Computed values

DFT (PBEsol) gives monoclinic Pd3Bi2Se2 in C2/m an atomic volume of 21.3 A^3/atom.

hybrid DFT (HSE06) gives rhombohedral SrCdS2O8 in R-3 (remark: doubtful: it includes the strain energy of another functional's geometry) a ΔHf of -1.92 eV/atom.